SnYLi (Pnma, #62) by r2SCAN -> distance between the nearest lithium and tin atoms 2.72 angstrom, distance between the nearest lithium and yttrium atoms 3.14 angstrom
Nb$_2$AuCuS$_4$ (P-3m1, #164) by r2SCAN -> distance between the nearest copper and sulfur atoms 2.14 angstrom, distance between the nearest gold and sulfur atoms 2.32 angstrom, distance between the nearest niobium and sulfur atoms 2.47 angstrom
BiPd$_5$Mg$_2$ (I4/mmm, #139) by r2SCAN -> distance between the nearest magnesium and palladium atoms 2.69 angstrom, distance between the nearest palladium and bismuth atoms 2.92 angstrom, NN Pd–Pd separation 2.92 angstrom
Pt$_3$Nb$_5$O (P6$_3$/mcm, #193) by r2SCAN -> distance between the nearest niobium and oxygen atoms 2.27 angstrom, NN Nb–Nb separation 2.52 angstrom, distance between the nearest niobium and platinum atoms 2.74 angstrom
Ir$_4$Mg$_8$Ca (I4/mmm, #139) by r2SCAN -> distance between the nearest magnesium and iridium atoms 2.70 angstrom, distance between the nearest calcium and magnesium atoms 2.99 angstrom
SnGa$_2$ (P6$_3$/mmc, #194) by r2SCAN -> NN Ga–Ga separation 2.73 angstrom, distance between the nearest gallium and tin atoms 3.27 angstrom
Sc3MgIn2 (C2/m) by r2SCAN -> distance between the nearest scandium and indium atoms 2.99 angstrom, distance between the nearest scandium and magnesium atoms 3.07 angstrom
InCu$_2$Ca$_8$ (C2/m, #12) by r2SCAN -> distance between the nearest calcium and copper atoms 3.01 angstrom, distance between the nearest calcium and indium atoms 3.33 angstrom
Sn$_2$AlLa$_5$ (I4/mcm, #140) by r2SCAN -> NN Sn–Sn separation 3.08 angstrom, distance between the nearest lanthanum and tin atoms 3.26 angstrom, distance between the nearest lanthanum and aluminum atoms 3.45 angstrom
AgSc$_2$YN (P4/mmm, #123) by r2SCAN -> distance between the nearest scandium and nitrogen atoms 2.21 angstrom, distance between the nearest yttrium and nitrogen atoms 2.42 angstrom, distance between the nearest yttrium and silver atoms 3.12 angstrom
SnS (I4/m) by r²SCAN+rVV10 -> distance between the nearest tin and sulfur atoms 2.57 angstrom
Rh4ZnIn3 (P4/mmm) by r2SCAN -> distance between the nearest rhodium and zinc atoms 2.65 angstrom, distance between the nearest rhodium and indium atoms 2.73 angstrom
InAu$_6$Ag (Amm2, #38) by r2SCAN -> distance between the nearest silver and gold atoms 2.89 angstrom, distance between the nearest gold and indium atoms 2.91 angstrom
AuYGe (P6$_3$mc, #186) by r2SCAN -> distance between the nearest gold and germanium atoms 2.61 angstrom, distance between the nearest yttrium and germanium atoms 2.99 angstrom
CeNaRbCl$_6$ (P-31c, #163) by r²SCAN+rVV10 -> distance between the nearest cerium and chlorine atoms 2.63 angstrom, distance between the nearest sodium and chlorine atoms 2.77 angstrom, distance between the nearest rubidium and chlorine atoms 3.23 angstrom
UNa$_3$I$_2$Br$_6$ (C2/m, #12) by r²SCAN+U -> distance between the nearest uranium and bromine atoms 2.71 angstrom, distance between the nearest sodium and iodine atoms 3.02 angstrom